Calculated properties

With r2SCAN, we obtain for the Hg2P3Cl (110) surface (C2/c) (top layer P, then Hg, from the bulk band edges) an electron affinity χ of 4.3 eV. With r2SCAN+rVV10, we obtain for the (10-11) surface of BaCa2Te3 (P-3m1) (ending in half a plane of Ba over Te, from the bulk band edges) an electron affinity χ of 2.4 eV.